| Formula | Symmetry | Theory | Result |
|---|---|---|---|
| orthorhombic Sc₆Rh₅Ge | Immm | r2SCAN | dip position in the reflection spectrum 480 nm; dip reflectance 29 % |
| monoclinic RbK₂SnSb₃ | Cm | r2SCAN+rVV10 | Rb 4p electron count per atom (filled states) 6.0; band center ε_4p − EF of occupied Rb states -12.46 eV; K 3p electron count per atom (filled states) 6.0; band center ε_3p − EF of occupied K states -15.46 eV; Sn 5s electron count per atom (filled states) 1.6; band center ε_5s − EF of occupied Sn states -7.16 eV |